DFT results

Compound, Space group, Case, measured, Theory, Result
orthorhombic lanthanum cuprate, -, "Sr-for-La substitution (Sr_La), 1 in 8", -, vdW-DF2, density of states within about 0.4 eV of the Fermi level 0.171 states/eV per atom
Al4CuPd3La2, "P-4m2, tetragonal", "Li-for-Pd substitution (Li_Pd) (4-fold site), 1 in 12", -, r2SCAN+rVV10, density of states within about 0.4 eV of the Fermi level 0.676 states/eV per atom
Y4AsTe3, Cmmm, "Ni substituting for As, 1 in 4", -, DFT-PBEsol, density of states within about 0.4 eV of the Fermi level 0.463 states/eV per atom
MoW3Si8, "P4/mmm, tetragonal", "neutral Si monovacancy (V_Si) (site 3 of 4), 48-atom cell", -, rev-vdW-DF2, density of states within about 0.4 eV of the Fermi level 0.239 states/eV per atom
Ga2Rh4La3, "C2/m, monoclinic", "neutral La self-interstitial (La_i), 27-atom cell", -, DFT-HSE06, density of states within about 0.4 eV of the Fermi level 0.491 states/eV per atom
full-Heusler SnNi2Ti, -, "Si-for-Sn substitution (Si_Sn), 1 in 8", -, HISS, density of states within about 0.4 eV of the Fermi level 0.356 states/eV per atom
Al2CuTi3, "P2/m, monoclinic", "neutral Al monovacancy (V_Al) (site 1 of 3), 24-atom cell", -, r2SCAN+D3(BJ)-ATM, density of states within about 0.4 eV of the Fermi level 0.993 states/eV per atom
Mo6TaTi, "P4/mmm, tetragonal", -, -, v2-sregTM, density of states within about 0.4 eV of the Fermi level 0.656 states/eV per atom
Cd4Pt2Ba, "P42/mnm, tetragonal", -, -, DFT-PBEsol, density of states within about 0.4 eV of the Fermi level 0.365 states/eV per atom
Ga4ZnAu3La2, "P-4m2, tetragonal", "Al-for-Ga substitution (Al_Ga) (site 1 of 3), 1 in 16", -, DFT-PBEsol, density of states within about 0.4 eV of the Fermi level 0.463 states/eV per atom
GaPd2Ba, "Pmmn, orthorhombic", "neutral Pd monovacancy (V_Pd), 32-atom cell", -, DFT-HSE06, density of states within about 0.4 eV of the Fermi level 0.335 states/eV per atom
Zr2Hf3C3N2, "P1, triclinic", -, -, DFT-r2SCAN, density of states within about 0.4 eV of the Fermi level 0.210 states/eV per atom
Ni5Pd2PtGe8, "Pm, monoclinic", -, -, vdW-DF3-opt2, density of states within about 0.4 eV of the Fermi level 0.324 states/eV per atom
B2 FeCo, -, "neutral antisite Fe on the Co sublattice (Fe_Co), 32-atom cell", -, DFT-r2SCAN, density of states within about 0.4 eV of the Fermi level 0.382 states/eV per atom; spin polarisation near the Fermi level -28.57 %; net spin moment of the cell 76.59 μB; largest spin moment on one atom 3.012 μB
V2Ti2CN3, "R-3m, rhombohedral", "P-for-N substitution (P_N) (next to 6 V), 1 in 12", -, MS-B86bl, density of states within about 0.4 eV of the Fermi level 0.374 states/eV per atom; spin polarisation near the Fermi level 7.81 %; net spin moment of the cell 3.177 μB; largest spin moment on one atom 1.588 μB
Au2MgCaBa, "I-4m2, tetragonal", "neutral Au monovacancy (V_Au), 25-atom cell", -, DFT-r2SCAN, density of states within about 0.4 eV of the Fermi level 0.618 states/eV per atom
FeIr3, Pm-3m, "Sn substituting for Ir, 1 in 24", -, r2SCAN+rVV10, density of states within about 0.4 eV of the Fermi level 0.839 states/eV per atom; spin polarisation near the Fermi level 20.24 %; largest spin moment on one atom 3.307 μB
MoZrPdSe6, "Cm, monoclinic", "neutral Se monovacancy (V_Se) (site 5 of 6), 27-atom cell", -, DFT-r2SCAN, density of states within about 0.4 eV of the Fermi level 0.320 states/eV per atom
Cu2RuTa, "I4/mmm, tetragonal", -, -, HISS, density of states within about 0.4 eV of the Fermi level 0.278 states/eV per atom
MnSc5Mg3Si6, "Amm2, orthorhombic", close pair, -, DFT-PBEsol, density of states within about 0.4 eV of the Fermi level 0.509 states/eV per atom; spin polarisation near the Fermi level -2.15 %; net spin moment of the cell 4.301 μB; largest spin moment on one atom 2.450 μB; interaction energy of the pair (negative for attraction) -0.417 eV
HfMn2Pt9, P4/mmm, -, -, HISS, density of states within about 0.4 eV of the Fermi level 0.359 states/eV per atom; spin polarisation near the Fermi level 1.25 %; largest spin moment on one atom 4.441 μB
Al3AgTi2, "Amm2, orthorhombic", -, -, DFT-PBEsol, density of states within about 0.4 eV of the Fermi level 0.648 states/eV per atom; spin polarisation near the Fermi level -0.82 %; largest spin moment on one atom 0.153 μB
In3Ir5, "Cmmm, orthorhombic", -, -, DFT-r2SCAN, density of states within about 0.4 eV of the Fermi level 0.822 states/eV per atom
Al3CaGe, "P1, triclinic", -, -, DFT-r2SCAN, density of states within about 0.4 eV of the Fermi level 0.381 states/eV per atom
Y2LaMg5, "I4/mmm, tetragonal", "neutral antisite La on the Y sublattice (La_Y), 40-atom cell", -, optB88-vdW, density of states within about 0.4 eV of the Fermi level 0.743 states/eV per atom
C15 LaFe2, Fd-3m, -, -, DFT-PBEsol, density of states within about 0.4 eV of the Fermi level 1.119 states/eV per atom; spin polarisation near the Fermi level -45.33 %; largest spin moment on one atom 1.919 μB
IrO2, P42/mnm, "Pb substituting for Ir, 1 in 8", -, SCAN, density of states within about 0.4 eV of the Fermi level 0.457 states/eV per atom
Ni7Fe, "P4/mmm, tetragonal", -, -, r2SCAN+rVV10, density of states within about 0.4 eV of the Fermi level 0.943 states/eV per atom; spin polarisation near the Fermi level -69.84 %; largest spin moment on one atom 3.158 μB
SnNiSb, "Pmn21, orthorhombic", "Pd-for-Ni substitution (Pd_Ni), 1 in 8", -, vdW-DF, density of states within about 0.4 eV of the Fermi level 0.381 states/eV per atom
Sn2Hf6Ge, "P-62m, hexagonal", -, -, DFT-PBEsol, density of states within about 0.4 eV of the Fermi level 0.452 states/eV per atom
GaMnGe, "P4/nmm, tetragonal", -, "ordered moment 1.66 μB (Cu2Sb type, for Mn, M(I) site)", r2SCAN+rVV10, density of states within about 0.4 eV of the Fermi level 0.443 states/eV per atom; spin polarisation near the Fermi level -23.54 %; largest spin moment on one atom 3.414 μB
SnCo2Mn, "Fm-3m, cubic", -, "ordered moment 3.6 μB (L2_1, for Mn)", r2SCAN-L, density of states within about 0.4 eV of the Fermi level 0.404 states/eV per atom; spin polarisation near the Fermi level 52.15 %; largest spin moment on one atom 3.256 μB